Calculations on orthorhombic Sc4SbP2 (space group Cmcm, orthorhombic) with r2SCAN yield a mean Bader charge (Sc) of 1.47 e, a mean Bader charge (Sb) of -1.84 e and a mean Bader charge (P) of -2.02 e. Calculations on orthorhombic MnRu2 (space group Cmcm, orthorhombic) with r2SCAN yield a mean Bader charge (Mn) of 0.57 e and a mean Bader charge (Ru) of -0.28 e. With r2SCAN, we obtain for orthorhombic PdZn4 (space group Cmmm, orthorhombic) a mean Bader charge (Pd) of -0.54 e and a mean Bader charge (Zn) of 0.13 e. Calculations on hexagonal Cr5Si3B (space group P63/mcm, hexagonal) with r2SCAN yield a mean Bader charge (Cr) of 0.58 e, a mean Bader charge (Si) of -0.68 e and a mean Bader charge (B) of -0.88 e. Calculations on orthorhombic YNi5B2 (space group Immm, orthorhombic) with r2SCAN yield a mean Bader charge (Y) of 1.74 e, a mean Bader charge (Ni) of -0.18 e and a mean Bader charge (B) of -0.43 e. Calculations on Y5Te4S (space group I4/mmm) with r2SCAN+rVV10 yield a mean Bader charge (Y) of 1.60 e, a mean Bader charge (Te) of -1.54 e and a mean Bader charge (S) of -1.82 e. Calculations on monoclinic Pd5Ge (space group C2/m, monoclinic) with r2SCAN yield a mean Bader charge (Pd) of -0.12 e and a mean Bader charge (Ge) of 0.58 e. Calculations on orthorhombic Sr2Ag5Zn5 (space group Pmmm, orthorhombic) with r2SCAN yield a mean Bader charge (Sr) of 1.38 e, a mean Bader charge (Ag) of -0.49 e and a mean Bader charge (Zn) of -0.07 e.